Simulation summary

Al in Fm-3m, No. 225, defect pair of titanium and off-center fluorine, each replacing one aluminum atom,, 108-site supercell, pair separation 3.61 Å, lattice-site separation 4.88 Å, 2 common host neighbors, F coordinated by 3 Al / r2SCAN meta-GGA / shortest fluorine-aluminum distance: 1.93 Å / offset Δr(F) from the lattice site: 1.43 Å